An F atom (in F4Mo; bonded to Mo, and to 2 Hf of the surface) of reacted MoF6 (split into F4Mo (on Hf and O) and 2 × F (on Hf)) on pristine monoclinic HfO2(001) (coverage = 0.95/nm2) was studied in r2SCAN+rVV10 (remark: the surface is metastable, as it has a lower form; other products may be lower), where its r(F-Mo) equals 2.17 Å, its minimum F–Hf bond distance to the substrate equals 2.24 Å, its longest adsorbate–surface F–Hf bond equals 2.39 Å and its z coordinate relative to the highest non-hydrogen atom of the slab without adsorbate equals -0.5 Å.